First-principles data

| formula | system | theory | remark | ⁷¹Ga quadrupole coupling constant (C_Q) [MHz] | quadrupolar asymmetry |
|---|---|---|---|---|---|
| amorphous InGaZnO4 (cooled at 270 K/ps) | Ga atom (with a share of the trapped electrons; neighbours O at 1.89, 1.92, 2.09 and 2.28 Å; nearest metal In at 3.01 Å; 1.72 Å from the defect) at an O vacancy (charge 0; the missing O was bonded to 2 In and 1 Ga; nearest metals Ga at 1.7 Å, In at 2.0 Å, In at 2.5 Å, Zn at 2.9 Å and In at 3.0 Å) | HSE06 on r²SCAN geometries | such values missed their lab check; a learned potential made the glass | 17.5 | 0.44 |